SiO2 on Si(001), Si dangling bond (backed by three Si, a model of the Pb1 centre) with added F (charge 0; at the interface; nearest its centre are F at 0.8 Å, Si at 0.8 Å and Si at 2.7 Å) in a stack / PBEsol on HSE06 geometries (remark: atoms' shifts narrowly missed their lab check; one small model of the interface) / defect-induced Si 2p core-level binding-energy shift without final-state effects, for an individual atom 0.8 Å from the defect centre 0.82 eV / defect-induced Si 2p core-level binding-energy shift without final-state effects, for an individual atom 2.7 Å from the defect centre -0.05 eV / mean defect-induced chemical shift of the silicon 2p binding energy (initial state, 2 atoms at 2.8 Å from the defect centre) -0.03 eV / defect-induced O 1s XPS binding energy shift in the initial-state approximation for the one atom of the lower-valued of 2 types located 3.3 Å from the center of the defect -0.08 eV / defect-induced O 1s XPS binding energy shift in the initial-state approximation for the one atom of the higher-valued of 2 types located 3.3 Å from the center of the defect -0.02 eV / mean defect-induced chemical shift of the oxygen 1s binding energy (initial state, 2 atoms at 3.5 Å from the defect centre) -0.01 eV
m-phase HfO2(001) on an amorphous SiO2 layer, interstitial H (charge -1; 1.5 Å into the amorphous SiO2 from the interface; nearest its centre are H at 0.0 Å, Si at 1.5 Å and O at 2.3 Å) in a stack / PBEsol on HSE06 geometries (remark: atoms' shifts narrowly missed their lab check; one small model of the interface; atoms move off their sites) / defect-induced Si 2p core-level binding-energy shift without final-state effects, for an individual atom 2.6 Å from the defect centre -0.15 eV / defect-induced O 1s core-level binding-energy shift without final-state effects, for an individual atom 3.1 Å from the defect centre -0.64 eV / defect-induced O 1s core-level binding-energy shift without final-state effects, for an individual atom 3.2 Å from the defect centre -0.21 eV / defect-induced Hf 4f core-level binding-energy shift without final-state effects, for an individual atom 3.3 Å from the defect centre -0.23 eV / defect-induced O 1s core-level binding-energy shift without final-state effects, for an individual atom 3.6 Å from the defect centre -0.17 eV / defect-induced O 1s XPS binding energy shift in the initial-state approximation for the one atom of the lower-valued of 2 types located 3.7 Å from the center of the defect -1.07 eV